DFT results

According to r2SCAN shifted to the HSE06 gap + SOC, BiGaS3 in Ama2 has an index of refraction for a-polarized light (589 nm) of 3.31, a refractive index for 589 nm light polarised parallel to the b-axis of 3.23 and a refractive index at 589 nm for light polarized along c of 3.18.
According to r2SCAN+rVV10 shifted to the HSE06 gap, C6H14AgClN2O4 in P21/m has a refractive index (589 nm, 27° from c) of 1.67, a refractive index for 589 nm light polarised parallel to the b-axis of 1.67 and a RI at 589 nm (vibration direction 44° from a) of 1.68.
At the r2SCAN shifted to the HSE06 gap + SOC level, LiBaNpO5 in C2/c shows a refractive index (589 nm, 26° from c) of 2.03, a refractive index for 589 nm light polarised parallel to the b-axis of 2.05 and a RI at 589 nm (vibration direction 50° from a) of 2.09.
At the r2SCAN+U shifted to the HSE06 gap level, BiFeSc2O6 in R3 shows a n(E ⊥ c) at 589 nm of 2.41 and a refractive index at 589 nm for light polarized along c of 2.38.
According to r2SCAN shifted to the HSE06 gap, Fr2(O2)F6 in P1 has a RI at 589 nm (vibration direction 3° from a) of 1.51, a refractive index (589 nm, 25° from c) of 2.06 and a n (λ = 589 nm, E at 53° to b) of 2.29.
At the r2SCAN+rVV10 shifted to the HSE06 gap level, Ba2CeSe5Zn in Cmc21 shows an index of refraction for a-polarized light (589 nm) of 2.99, a refractive index for 589 nm light polarised parallel to the b-axis of 2.95 and a refractive index at 589 nm for light polarized along c of 2.78.
At the r2SCAN+U shifted to the HSE06 gap level, O7RaRb2U2 in I4/mmm shows a n(E ⊥ c) at 589 nm of 1.94 and a refractive index at 589 nm for light polarized along c of 1.99.
At the r2SCAN+U shifted to the HSE06 gap level, Fr4CdNi3F12 in R-3m shows a n(E ⊥ c) at 589 nm of 1.63 and a refractive index at 589 nm for light polarized along c of 1.64.
According to r2SCAN+U shifted to the HSE06 gap, NbO8Ti3 in C2/m has a refractive index (589 nm, 44° from c) of 2.41, a n (λ = 589 nm, E at 4° to b) of 2.81 and a RI at 589 nm (vibration direction 44° from a) of 2.90.
At the r2SCAN shifted to the HSE06 gap level, K2Hg2(SO3)Cl4 in P21/m shows a refractive index for 589 nm light polarised parallel to the b-axis of 1.81, a RI at 589 nm (vibration direction 7° from a) of 1.81 and a refractive index n for 589 nm light polarised almost normal to the a–b plane of 2.05.
At the r2SCAN+rVV10 shifted to the HSE06 gap level, GeRb4S6Si in Cm shows a refractive index for 589 nm light polarised parallel to the b-axis of 1.90, an index of refraction for a-polarized light (589 nm) of 2.01 and a refractive index at 589 nm normal to the ab plane of 2.01.
According to r2SCAN+rVV10 shifted to the HSE06 gap, chalcopyrite GaInSb2 has a n(E ⊥ c) at 589 nm of 5.21 and a refractive index at 589 nm for light polarized along c of 4.96.
According to r2SCAN shifted to the HSE06 gap, Ba2InAlO5 in P63/mmc has a n(E ⊥ c) at 589 nm of 1.86 and a refractive index at 589 nm for light polarized along c of 1.91.
According to r2SCAN shifted to the HSE06 gap, KLuMo2O8 in P-3m1 has a n(E ⊥ c) at 589 nm of 1.85 and a refractive index at 589 nm for light polarized along c of 1.89.
According to r2SCAN shifted to the HSE06 gap, fergusonite dysprosium niobate has a refractive index for 589 nm light polarised parallel to the b-axis of 2.09, a n (λ = 589 nm, E nearly ⊥ bc) of 2.13 and a refractive index (589 nm, 8° from c) of 2.21.
According to r2SCAN+rVV10 shifted to the HSE06 gap, Ba6F3N2P in C2/m has a refractive index n for 589 nm light polarised almost normal to the a–b plane of 2.58, a refractive index for 589 nm light polarised parallel to the b-axis of 2.78 and a RI at 589 nm (vibration direction 6° from a) of 2.84.